Calculated properties

## [Cu(Me-amd)]2/N<sub>2</sub>O thermal ALD of Cu on Cu(111), doses: 10 Pa for 2 s then 100 Pa for 10 s, with 5 s purges, Me-amd: N,N'-dimethylacetamidinate
a mean-field microkinetic model on r2SCAN+rVV10//rev-vdW-DF2 (worse than guessing on published processes) results
remark: this model missed its lab check; the precursor already loosens a ligand as it lands; the model has no sink for the precursor's carbon, so any that stays limits growth; saturation is unsure, as dense layers rebuild the surface; unlimited, CVD-like growth from an endless supply of gas
net Cu growth per cycle (300 °C): 32000 atoms/nm²